Si substituting for W at the coincidence interface of tetragonal WSi2(110) with Ta-terminated WC-type TaN(0001), one antisite atom per 0.71 nm², matched at 4:9 surface cells, rotated by 0.2°, TaN strained by 3.1% and 2.3% | PBEsol (remark: not checked against measurements; an idealized interface, with no sites tried inside the TaN) | energy change on moving the solute from a substitutional site in bulk WSi₂ to the most stable segregation site: -3.69 eV